First-principles data

O vacancy with 2 added F atoms near the amorphous HfO<sub>2</sub>/amorphous InGaZn<sub>4</sub>O<sub>7</sub> interface, 0.6 Å into the a-InGaZn<sub>4</sub>O<sub>7</sub> from interface 1; HISS (remark: one site in one model; shallow levels aren't counted); thermodynamically stable charge state for all Fermi levels in the gap of amorphous InGaZn<sub>4</sub>O<sub>7</sub> 0.00 e
substitutional Zn on an Al site near the amorphous Al<sub>2</sub>O<sub>3</sub>/amorphous InGaZn<sub>4</sub>O<sub>7</sub> interface, distance to interface 1 = 2.1 Å, in a-Al<sub>2</sub>O<sub>3</sub>, O coordination number 4; TASK (remark: one site in one model; shallow levels aren't counted); thermodynamically stable charge state for all Fermi levels in the gap of amorphous InGaZn<sub>4</sub>O<sub>7</sub> -1 e